r2SCAN on r2SCAN+rVV10 geometries gives an unsupported 8-cation-layer (101) slab cleaved from ferroelectric o-Hf$_{0.5}$Zr$_{0.5}$O$_2$ (Pca21) (polar axis c, Hf and Zr in alternate planes, with 1 NH3 taken up on each face per 37 Å² cell) (remark: not checked against measurements) an E(parent bulk) − E(monoclinic P21/c bulk) of 54.6 meV per cation.